HSE run on BaLaAu4 (space group I-4m2), (100) surface, 6.3 Å film (remark: doubtful) finished: density of states within about 0.2 eV of the Fermi level = 0.454 states/eV per atom
GGA-PBEsol run on Zr2PtNiGe4 (space group Pm), Ni_Ge× (next to 3 Ge, 2 Ni, 1 Pt and 3 Zr), 32-atom cell finished: density of states within about 0.4 eV of the Fermi level = 0.477 states/eV per atom
GGA-PBEsol run on BaMn3As3(0001) surface (space group P6_3/m), 6.1 Å film finished: electron affinity = 3.84 eV
vdW-DF-C09 run on Ta2W3S10 (space group Cm) finished: calculated band gap = 0.00 eV
r²SCAN run on Y3ZrIr8 (space group Cm), Hf_Y (next to 12 Ir, 1 Y and 3 Zr), 1 in 9 (remark: doubtful: this method may have relaxed the cell to another structure than the given one) finished: density of states within about 0.4 eV of the Fermi level = 0.694 states/eV per atom
r²SCAN run on Ti3TaC2 (space group R-3m), Va_Ti×, 24-atom cell finished: density of states within about 0.4 eV of the Fermi level = 0.562 states/eV per atom
GAM run on CoNi2Ga6 (space group P-3m1) (remark: doubtful: it includes the strain energy of another functional's geometry) finished: energy of formation = -0.15 eV per atom
HSE run on Pd2Ag7(0001) surface (space group P-31m), 13.9 Å film (remark: doubtful) finished: density of states within about 0.2 eV of the Fermi level = 0.202 states/eV per atom
M06 run on Ga7P6As (space group R3), Sb substituting for P (site 1 of 2), 1 in 12 finished: calculated widest gap near the Fermi level = 2.426 eV, calculated gap between filled and empty levels = 2.426 eV
HSE run on Sr6TiO8 (space group Fm-3m) finished: energy of formation = -2.92 eV per atom
r²SCAN run on Cd4HgSeTe4 (space group I-4) finished: energy of formation = -0.52 eV per atom
r2SCAN+rVV10 run on Ge3O4(010) surface (space group Pbam), 16.7 Å film finished: electron affinity = 3.97 eV
GGA-PBEsol run on YAP (YAlO3), H_O (5-fold site), 4.17% H finished: net spin moment of the cell = 1 μB, largest spin moment on one atom = 0.112 μB
r2SCAN+D3(BJ)-ATM run on SrBPO5 (space group P3_1), Si_P, 1 in 9 (remark: doubtful: the cell isn't fully relaxed) finished: net spin moment of the cell = 1 μB, largest spin moment on one atom = 0.164 μB
Stillinger-Weber (force field) run on HgZn4Te5 (space group Imm2) finished: shear modulus (Hill average) = 18.95 GPa, Young's modulus (Hill average) = 50.53 GPa, Poisson's ratio (Hill average) = 0.333, longitudinal speed of sound in a polycrystal = 3.489 km/s, transverse speed of sound in a polycrystal = 1.746 km/s, elastic Debye temperature = 189.0 K
vdW-DF-C09 run on SrMgPd2(11-20) surface (space group R-3m), 6.8 Å film finished: surface energy = 1.20 J/m²
r²SCAN run on stannite Cu2HgSnTe4, Au_Sn, 1 in 4 finished: substitution energy = 1.00 eV
GGA-PBEsol run on CaCu9Cd2, (100) film, about 8 Å thick, with Ag for the outermost Cd finished: mean distance to the nearest neighbour = 2.502 Å, height between the outermost atoms = 6.920 Å, distance from a replaced site to the nearest atom of the rest of the film = 2.701 Å
HSE run on TaCo2 (space group Fd-3m), Sn substituting for Co, 1 in 16 finished: density of states within about 0.4 eV of the Fermi level = 0.491 states/eV per atom, spin polarisation near the Fermi level = 25.99 %, net spin moment of the cell = 32.42 μB, largest spin moment on one atom = 2.219 μB
r2SCAN+D3(BJ) run on BaCaPt2Ga2(11-20) surface (space group P-3m1), 6.6 Å film finished: work function = 3.05 eV
evGW@r2SCAN run on AgAlGeSe4 (space group I-4), Va_Ge×, 35-atom cell finished: calculated widest gap near the Fermi level = 2.734 eV, calculated gap between filled and empty levels = 2.734 eV [lab value: undoped AgAlGeSe4 (phase not stated): optical gap = 2.02 eV (298 K)]
SOGGA run on Pd6SnTe2(10-10) surface (space group P-62m), 19.3 Å film (remark: doubtful: it includes the strain energy of another functional's geometry) finished: surface energy = 0.96 J/m²
B1WC run on kesterite Cu2ZnSnSe4 finished: calculated gap between filled and empty levels = 0.656 eV
MACE-MPA-0 (machine-learned potential) run on Al8P5Bi2As (space group Pm) finished: shear modulus (Hill average) = 31.06 GPa, Young's modulus (Hill average) = 81.96 GPa, highest zone-centre vibration of the computed cell = 429.3 cm⁻¹, energy of mixing from Al8P5As3 and Al8P5Bi3 in the Pm structure = 21.58 meV/atom, Poisson's ratio (Hill average) = 0.320, longitudinal speed of sound in a polycrystal = 5.530 km/s